Calculated properties

MgO/BeO superlattice (rock salt, (111) orientation), layers 5 and 1 cation planes thick, unstressed C2/m cell, pseudo-cubic axes ordered a ≤ b ≤ c / r2SCAN+rVV10 (remark: this method missed its lab check) / soft-mode share of the ionic permittivity along a 0.15 / soft-mode share of the ionic permittivity along b 0.17